Simulation summary

r²SCAN run on TiTaPd in P4/nmm finished: calculated band-gap energy = 0.00 eV
HSE run on SrSnTe2 in P4/mmm finished: calculated band-gap energy = 0.72 eV
HSE run on KTl2TiCl6 in P-1 finished: calculated band-gap energy = 2.56 eV
HSE run on RbBa2Nb3O10 in P4/mmm finished: calculated band-gap energy = 2.80 eV